Simulation summary

## Hf3ZrNb4N8 in P-6m2
r2SCAN meta-GGA results
near-Fermi-level density of states (DOS, window half-width ≈ 0.4 eV): 0.354 states/eV per atom
enthalpy of mixing ΔH_mix from the P-6m2 end members HfNbN2 and ZrNbN2: 0.180 meV per atom

## Ta2WMoP4 in Cm
r2SCAN meta-GGA results
near-Fermi-level density of states (DOS, window half-width ≈ 0.4 eV): 0.394 states/eV per atom

## Sn4S5Te2Se in Cm, I_Te center, 16.7% I
DFT-LDA results
near-Fermi-level density of states (DOS, window half-width ≈ 0.4 eV): 0.167 states/eV per atom

## NaFeAs in P4/nmm, neutral V_Na center, 24-atom cell
LAK results
near-Fermi-level density of states (DOS, window half-width ≈ 0.4 eV): 0.537 states/eV per atom
spin polarization near the Fermi level: -22.74 %
maximum atom-resolved spin moment: 2.970 μ_B

## Ba2CaOsO6 in Fm-3m
DFT (PBE) results
remark: not the ground state
near-Fermi-level density of states (DOS, window half-width ≈ 0.4 eV): 0.403 states/eV per atom
spin polarization near the Fermi level: 54.93 %
maximum atom-resolved spin moment: 1.091 μ_B

## Ge3C in P-4m2, Al_C center, 1 in 8
GFN1-xTB (tight binding) results
near-Fermi-level density of states (DOS, window half-width ≈ 0.4 eV): 0.136 states/eV per atom

## Nb3CN2 in I4/mmm
WC results
near-Fermi-level density of states (DOS, window half-width ≈ 0.4 eV): 0.453 states/eV per atom

## SnGe5Si2 in Cm
DFT (PBE) results
near-Fermi-level density of states (DOS, window half-width ≈ 0.4 eV): 0.039 states/eV per atom